First-principles data

When Mg₄SnSi (space group P4/mmm) is calculated with HSE06 (remark: doubtful: it includes the strain energy of another functional's geometry), the energy of mixing from Mg2Si and Mg2Sn in the Fm-3m structure is 20.33 meV/atom.